First-principles data

Formula & System & Method & Remark & Result \\
\hline
Al/Sc-terminated Al3Sc(111) with one Sc atom 0.2 Å below the surface replaced by I & I relaxes off the site & RPBE on rescaled rev-vdW-DF2 geometries & the same calculation in rev-vdW-DF2 missed its lab check on pure metals & I_Sc defect formation energy with chemical potentials fixed by gas-phase HI minus ½ H2 for I and the elemental solid for Sc 0.95 eV; segregation energy E_seg with respect to the same type of site at a depth of 4.9 Å (negative if this site is favoured) -4.59 eV \\
substitutional Cl at a top-layer Al site of the Al-terminated γ-TiAl(110) surface & indices of the four-atom cell, Cl relaxes off the site & rev-vdW-DF2 & this method missed its lab check on pure metals & Cl_Al defect formation energy with chemical potentials fixed by gas-phase HCl minus ½ H2 for Cl and the elemental solid for Al -0.47 eV; segregation energy E_seg with respect to the same type of site at a depth of 5.5 Å (negative if this site is favoured) -2.65 eV \\